Simulation summary

PBEsol (partly with r²SCAN force constants) + T-matrix and Boltzmann transport predicts that interstitial W in C (space group Fd-3m) (neutral, 1e20 defects/cm³) (remark: the same calculation in r2SCAN missed its lab check; from a small supercell, whose images affect the defect strongly) has a lattice thermal conductivity (T = 300 K, boundary mean free path Λ_b = 20 nm) of 58.0 W m⁻¹ K⁻¹, a lattice thermal conductivity (T = 300 K, boundary mean free path Λ_b = 100 nm) of 139 W m⁻¹ K⁻¹ and a lattice thermal conductivity (T = 300 K, boundary mean free path Λ_b = 1000 nm) of 228 W m⁻¹ K⁻¹.

transition-state theory on optB88-vdW//r²SCAN+rVV10 gives H2 adsorbed on θ-TaN(0001), with a full layer of NH in the places of the next N (10 Pa gas pressure, 0.89 nm² cell) (remark: not checked against measurements; its electronic state is in doubt) a log10(θ) at adsorption-desorption equilibrium for the intact molecule, 250 °C, reactions ignored of -7.7.